Formula; Symmetry; Method; Remark; Result
Ba2SrFeN3; No. 129; DFT-r2SCAN; -; E_f -0.47 eV/atom
Fe3NiPd4Al8; No. 221; r2SCAN+rVV10; -; E_f -0.62 eV/atom
AgCdCr2V2Se8; Imm2; r2SCAN+rVV10; -; "density ρ 5.73 g/cm^3; formation energy with respect to competing phases 35 meV/atom; crystal binding energy relative to isolated atoms 3.87 eV/atom; total density of states (TDOS) at EF 0.37 per eV per atom"
SrBiMn2ScO3; No. 107; a test of r2SCAN's magnetic order (no splitting calculated); not an altermagnet; HSE06 mean altermagnetic band splitting 0.000 eV
LaScSnO5; No. 14; r2SCAN+rVV10; -; E_f -3.17 eV/atom
(130) Y2SbTe2 surface; No. 72; DFT-r2SCAN; perhaps lowered by a distortion; γ_surf 0.45 J m⁻²
FeTaO4 (iron(III) tantalate); No. 109; r2SCAN+U; -; "maximum altermagnetic spin splitting 0.60 eV; average altermagnetic (AM) splitting of opposite-spin bands 0.107 eV; energy of the lowest non-altermagnetic order relative to the lowest altermagnetic order 13.2 meV per magnetic atom"
Y2FeS4; No. 2; r2SCAN+rVV10; -; total magnetic moment per atom 0.00 μB/atom